Computed values

[r²SCAN] a-InGaZnO4 model prepared by cooling at 3 K/ps, Ga atom (bonded to 4 O at 1.82 to 1.93 Å), pristine, quenched model 2 (remark: such values missed their lab check; a learned potential made the glass): quadrupole coupling C_Q of ⁷¹Ga = 15.6 MHz, field-gradient asymmetry η = 0.48